Ba3Mg2Cu2As4 (P-3m1) / HSE06 / calculated band gap: 0.87 eV
MgGe2O5 (No. 63) / r2SCAN / lowest optical phonon at the zone centre (negative if imaginary): 119.7 cm⁻¹
SrMgAg2 (No. 166) / MACE-MPA-0 (machine-learned potential) / lowest optical phonon at the zone centre (negative if imaginary): 74.35 cm⁻¹
Zn3S2Te (I-4m2) / PBEsol (remark: doubtful) / hole mass (harmonic mean over directions): 0.268 m_e